crystal & system & theory & remark & intrinsic activation energy (relative to the adsorbed reactant) [eV] & saddle-point energy relative to the separated reactants [eV] & backward barrier from the adsorbed product state [eV] \\
\hline
amorphous-phase AlF3 & ligand transfer F* + AlH(CH3)2 → H* + AlF(CH3)2, which hands H to a top Al atom (originally bonded to 5 F), cell area 1.39 nm² & r2SCAN+rVV10 & this method missed its lab check on barriers; a higher saddle may lie on the way; one site of one small amorphous model; the barrier may be largely the molecule's release from another site & 0.97 & -1.03 & 0.42 \\